## clean Mo(110) vs. a-Si₃N₄ bearing 4.3 NH₂/nm² and 4.3 NH/nm², initial uptake of MoCl5 after the inhibitor 1-hexyne (100 Pa; a full layer wherever it stays), precursor pressure of 10 Pa
transition-state theory on rev-vdW-DF2//r²SCAN+rVV10 (no better than guessing on published processes) results
remark: this method missed its lab check on sticking probabilities; first steps on ideal surfaces, not a film's selectivity; one patch of a glass that a learned potential made; the slab has a lower form; this approach missed its lab check on selectivity; uptake on Mo(110) may be too low; uptake on Si3N4 may be too high
log10 of the uptake rate on Mo(110) over that on Si3N4 (250 °C): -33.5
log10 of the uptake rate on Mo(110) over that on Si3N4 (400 °C): -26.6